First-principles data

Mn2IrSi (manganese iridium silicide) [I-4m2, tetragonal]; r²SCAN; log moment slope with log volume 0.98; hydrostatic bulk modulus 163 GPa